{"compound": "InGaZnO4 in a low-density amorphous state at 5.24 g/cm³", "system": "Ga atom (neighbours O at 1.83, 1.83 and 1.88 Å; nearest metal Ga at 3.14 Å; 1.73 Å from the defect) with the most spin in its sphere at an O vacancy (charge +1; the missing O was bonded to 2 Ga and 2 Zn; nearest metals Ga at 1.7 Å, Zn at 2.1 Å, Zn at 2.3 Å, Ga at 2.6 Å and Zn at 3.5 Å)", "method": "HSE06 on r2SCAN geometries", "remark": "not checked against measurements; a learned potential made the glass; the structure isn't a minimum in HSE06; this method's Ga and In couplings were 30 to 70% too small in two measured radicals; the isotropic part lacks core polarization; this form is never the stable one in HSE06", "isotropic hyperfine parameter for ⁶⁹Ga [MHz]": 1897, "⁶⁹Ga hyperfine tensor eigenvalue closest to zero [MHz]": 1827, "intermediate-magnitude ⁶⁹Ga A-tensor principal component [MHz]": 1830, "largest-magnitude principal value of the ⁶⁹Ga hyperfine tensor [MHz]": 2035}
{"compound": "Ga2O3 in the amorphous phase", "system": "Ga atom (neighbours O at 1.91, 1.91, 1.93 and 2.00 Å; nearest metal Ga at 2.92 Å; 1.89 Å from the defect) with the most spin in its sphere at an O vacancy (charge +1; the missing O was bonded to 3 Ga; nearest metals Ga at 1.7 Å, Ga at 1.9 Å, Ga at 2.4 Å, Ga at 3.3 Å and Ga at 3.6 Å)", "method": "HSE06 on r2SCAN geometries", "remark": "not checked against measurements; a learned potential made the glass; this method's Ga and In couplings were 30 to 70% too small in two measured radicals; the isotropic part lacks core polarization; this form is never the stable one in HSE06", "isotropic hyperfine parameter for ⁶⁹Ga [MHz]": 1119, "⁶⁹Ga hyperfine tensor eigenvalue closest to zero [MHz]": 1082, "intermediate-magnitude ⁶⁹Ga A-tensor principal component [MHz]": 1084, "largest-magnitude principal value of the ⁶⁹Ga hyperfine tensor [MHz]": 1193}
{"compound": "amorphous Ga-Zn mixed oxide with a molar Ga-to-Zn ratio of 5:1", "system": "Ga atom (neighbours O at 1.84, 1.84, 1.86 and 1.88 Å; nearest metal Ga at 3.01 Å; 4.28 Å from the defect) at interstitial H (charge 0; as H on metal; nearest metals Zn at 1.8 Å, Zn at 2.3 Å, Ga at 2.5 Å, Ga at 2.9 Å and Ga at 3.1 Å)", "method": "DFT (r2SCAN)", "remark": "a learned potential made the glass; this method's Ga and In couplings were 30 to 70% too small in two measured radicals; the isotropic part lacks core polarization; this form is never the stable one in HSE06", "isotropic hyperfine parameter for ⁶⁹Ga [MHz]": 40.7, "⁶⁹Ga hyperfine tensor eigenvalue closest to zero [MHz]": 38.0, "intermediate-magnitude ⁶⁹Ga A-tensor principal component [MHz]": 38.2, "largest-magnitude principal value of the ⁶⁹Ga hyperfine tensor [MHz]": 45.9}
{"compound": "amorphous In-Ga mixed oxide with a molar In-to-Ga ratio of 1:5", "system": "Ga atom (neighbours O at 1.84, 1.84, 1.85 and 1.90 Å; nearest metal Ga at 3.17 Å; 4.08 Å from the defect) at an O vacancy (charge +1; the missing O was bonded to 3 Ga; nearest metals Ga at 1.6 Å, Ga at 1.8 Å, Ga at 2.1 Å, Ga at 3.2 Å and Ga at 3.9 Å)", "method": "LAK on r2SCAN geometries", "remark": "not checked against measurements; a learned potential made the glass; the isotropic part lacks core polarization; this form is never the stable one in HSE06", "isotropic hyperfine parameter for ⁶⁹Ga [MHz]": 66.7, "⁶⁹Ga hyperfine tensor eigenvalue closest to zero [MHz]": 63.0, "intermediate-magnitude ⁶⁹Ga A-tensor principal component [MHz]": 63.1, "largest-magnitude principal value of the ⁶⁹Ga hyperfine tensor [MHz]": 74.1}
{"compound": "amorphous Ga-Zn mixed oxide with a molar Ga-to-Zn ratio of 1:1", "system": "Ga atom (neighbours O at 1.82, 1.83 and 1.88 Å; nearest metal Zn at 2.63 Å; 2.72 Å from the defect) with the most spin in its sphere at an O vacancy holding one H (charge 0; as H on metal; the missing O was bonded to 1 Ga and 2 Zn; nearest metals Zn at 1.5 Å, Zn at 2.1 Å, Ga at 2.7 Å, Ga at 3.0 Å and Ga at 3.4 Å)", "method": "LAK on r2SCAN geometries", "remark": "not checked against measurements; a learned potential made the glass; the isotropic part lacks core polarization; this form is never the stable one in HSE06", "isotropic hyperfine parameter for ⁶⁹Ga [MHz]": 1732, "⁶⁹Ga hyperfine tensor eigenvalue closest to zero [MHz]": 1656, "intermediate-magnitude ⁶⁹Ga A-tensor principal component [MHz]": 1658, "largest-magnitude principal value of the ⁶⁹Ga hyperfine tensor [MHz]": 1882}